r²SCAN predicts that Pt solute in TaC in Fm-3m (chemical-potential range limited by precipitation of the pure elements or by vacancies forming spontaneously, without other compounds as competing phases) (remark: this method missed its lab check) has an equilibrium activation energy for diffusion by the C vacancy mechanism, relative to its most stable site (Ta-rich limit) of 3.30 eV and a C-rich equilibrium activation enthalpy of diffusion via V_C, with its most stable site as the zero of energy of 4.15 eV.
r²SCAN gives dissolved Si in TiC in Fm-3m (rich limits set by the pure elements or spontaneous vacancies, ignoring other compounds) (remark: this method missed its lab check) an equilibrium activation energy for diffusion by the C vacancy mechanism, relative to its most stable site (Ti-rich limit) of 2.11 eV and a C-rich equilibrium activation enthalpy of diffusion via V_C, with its most stable site as the zero of energy of 4.10 eV.
RPBE on r2SCAN geometries predicts that dissolved Al in MoC in P-6m2 (rich limits set by the pure elements or spontaneous vacancies, ignoring other compounds) (remark: the same calculation in r2SCAN missed its lab check; this route is in doubt) has an equilibrium activation energy for diffusion by the C vacancy mechanism, relative to its most stable site (Mo-rich limit) of 5.40 eV and a C-rich equilibrium activation enthalpy of diffusion via V_C, with its most stable site as the zero of energy of 6.51 eV.